orthorhombic Ge3PdY2 (Pmm2, no. 25) was studied in r²SCAN, where its ratio of absorption cross-section to particle volume for a small sphere suspended in water at wavelengths of 400 to 700 nm equals 15 μm²/μm³ and its ratio of absorption cross-section to particle volume for a small sphere suspended in water at wavelengths of 700 to 1350 nm equals 5.3 μm²/μm³. Within r²SCAN, orthorhombic Nb2Pd3Rh3 (Pmmm, no. 47) is found to have an absorptive part of the interband relative permittivity at 0.5 eV of 26, an absorptive part of the interband relative permittivity at 0.75 eV of 30, an absorptive part of the interband relative permittivity at 1 eV of 39, an absorptive part of the interband relative permittivity at 1.25 eV of 40, an absorptive part of the interband relative permittivity at 1.5 eV of 50 and an absorptive part of the interband relative permittivity at 2 eV of 43. Within r²SCAN+rVV10, hexagonal AgBa4Rh2Zn (P-6m2, no. 187) is found to have a reflectivity at 450 nm of 48 %, a reflectivity at 550 nm of 46 %, a reflectivity at 633 nm of 45 % and a reflectivity at 650 nm of 44 %. tetragonal Ir5MnTi4 (P4/mmm, no. 123) was studied in r²SCAN, where its shortest Ti–Ir distance equals 2.64 angstrom and its shortest Mn–Ir distance equals 2.70 angstrom.